Computed values

At the DFT-r2SCAN level, a neutral magnesium-on-silicon antisite in Mg4BaGeSi2 (P4/mmm) (32-atom supercell, referenced to the pure elements) shows a defect formation enthalpy ΔH_f of 1.81 eV.
According to DFT-HSE06, a neutral arsenic vacancy (site 1 of 4) in Ga6InP3As4 (P1) (28-atom supercell, referenced to the pure elements) (remark: doubtful: it includes the strain energy of another functional's geometry) has a defect formation enthalpy ΔH_f of 3.81 eV.
According to BEEF-vdW, a neutral tellurium vacancy (site 6 of 8) in BiSn2Sb3Te8 (Cm) (42-atom supercell, referenced to the pure elements) (remark: doubtful: it includes the strain energy of another functional's geometry) has a defect formation enthalpy ΔH_f of 1.34 eV.
According to DFT-PBEsol, a neutral Pb vacancy in Rb2PbTe2 (Ibam) (30-atom cell, from the pure elements) has a defect formation enthalpy ΔH_f of 1.13 eV.
According to DFT-r2SCAN, a neutral Mg vacancy in RbNaMg2Bi2 (P4mm) (24-atom cell, from the pure elements) has a defect formation enthalpy ΔH_f of 2.15 eV.
At the DFT-r2SCAN level, a neutral Cd-on-Zn antisite (site 2 of 3) in CdZn3Te4 (P1) (32-atom cell, from the pure elements) shows a defect formation enthalpy ΔH_f of 0.00 eV.
At the rVV10 level, a neutral Zr interstitial in Zr2Sn2S7Se (Pm) (24-atom cell, from the pure elements) shows a defect formation enthalpy ΔH_f of -3.73 eV.
At the DFT-r2SCAN level, a neutral gallium-on-titanium antisite in GaPt2Ti (Pmmn) (32-atom supercell, referenced to the pure elements) shows a defect formation enthalpy ΔH_f of 1.74 eV.
According to DFT-HSE06, a neutral Zn-on-As antisite in CsZnAs (P63/mmc) (24-atom cell, from the pure elements) (remark: doubtful: it includes the strain energy of another functional's geometry) has a defect formation enthalpy ΔH_f of 3.04 eV.
According to DFT-HSE06, a neutral selenium vacancy (site 2 of 4) in LaKGeSe4 (P21) (28-atom supercell, referenced to the pure elements) (remark: doubtful: it includes the strain energy of another functional's geometry) has a defect formation enthalpy ΔH_f of 1.50 eV.
According to DFT (LDA), a neutral antimony-on-gallium antisite (site 3 of 6) in Ga6PAs4Sb (Pmm2) (24-atom supercell, referenced to the pure elements) (remark: doubtful: it includes the strain energy of another functional's geometry) has a defect formation enthalpy ΔH_f of 2.00 eV.
At the DFT-PBEsol level, a neutral helium interstitial in PtBa3As4 (Immm) (40-atom supercell, referenced to the pure elements) (remark: doubtful: it relaxed to a cell whose proportions differ from the given one's by over 8%) shows a defect formation enthalpy ΔH_f of 0.37 eV.